Calculated properties

We ran HSE06 hybrid DFT on AmCl3(0001) surface in P6_3/m (d_slab = 8.2 Å) and found that its maximum local spin moment is 6.007 μB.